- CoCu2 (space group P-3m1, no. 164): PBE density of states within about 0.2 eV of the Fermi energy 0.760 states/eV per atom, mean magnitude of the group velocity on the Fermi surface 4.017 10⁵ m/s, electron spin polarization in an energy window around EF -55.70 %, highest spin moment of any atom 1.567 μ_B
- Nb4CO3 (space group Pmmm): PBEsol cell volume per atom 11 Å³ per atom